DFT results

Ga₁₆As₁₅I (No. 156) | r2SCANh | volume: 23.3 Å3/atom
YZrPt₂ (No. 38) | r²SCAN | volume: 20.4 Å3/atom